First-principles data

Formula & Space group & System & Method & Remark & Hf-177 isotropic HFCC [MHz] & ¹⁷⁷Hf dipolar HFC A$_{dip}$ (A∥ = A$_{iso}$ + 2A_dip) [MHz] \\
\hline
monoclinic HfO$_2$ & P2$_1$/c, no. 14 & C–Ba complex (C$_\text{O}$–Ba$_\text{Hf}$), charge +1, spin 1/2, on the O site with 3 Hf at a mean 2.08 Å, about C1 symmetry, nucleus: Hf with 7 O at 2.03 to 2.24 Å and 1 C at 2.46 Å, 2.46 Å from the atom with the most spin & r2SCAN on HSE06 geometries & this charge is never the stable one; the isotropic part lacks core polarization & -17.2 & 2.12 \\